{"formula": "Co5Al4Si", "sg": "P4/mmm", "xc": "r2SCAN", "bulk modulus [GPa]": 201}
{"formula": "ZnBeTe2", "sg": "Cm", "xc": "r2SCAN+rVV10", "bulk modulus [GPa]": 56}
{"formula": "Ti5VC4", "sg": "C2/m", "xc": "r2SCAN", "bulk modulus [GPa]": 190}
{"formula": "IrCuGaAl", "sg": "Cmme", "xc": "r2SCAN", "bulk modulus [GPa]": 192}
{"formula": "LiRhGa2", "sg": "Fm-3m", "xc": "r2SCAN", "bulk modulus [GPa]": 126}
{"formula": "Ti3CrGa2C2", "sg": "P3m1", "xc": "r2SCAN", "bulk modulus [GPa]": 145}
{"formula": "SrYScTe4", "sg": "P2/m", "xc": "r2SCAN+rVV10", "bulk modulus [GPa]": 36}
{"formula": "Ca4AlSn3", "sg": "Pmm2", "xc": "r2SCAN", "bulk modulus [GPa]": 41}
{"formula": "La2Au4Zn3Ga", "sg": "P-4m2", "xc": "r2SCAN", "bulk modulus [GPa]": 97}
{"formula": "La3HfP5", "sg": "P63/mcm", "xc": "r2SCAN", "bulk modulus [GPa]": 80}
{"formula": "quadruple perovskite AgCu3V4O12", "xc": "r2SCAN", "bulk modulus [GPa]": 242}
{"formula": "NiRu3P4", "sg": "Pm", "xc": "r2SCAN", "bulk modulus [GPa]": 202}
{"formula": "Na2PtH4", "sg": "I4/mmm", "xc": "r2SCAN", "bulk modulus [GPa]": 26}
{"formula": "Sc2HfFe9", "sg": "R-3m", "xc": "r2SCAN", "bulk modulus [GPa]": 135}
{"formula": "ordered Cd0.5Zn0.5Se0.5S0.5", "sg": "P3m1", "xc": "r2SCAN", "bulk modulus [GPa]": 60}
{"formula": "BaGd2PtO5", "sg": "P4/mbm", "xc": "r2SCAN", "bulk modulus [GPa]": 144}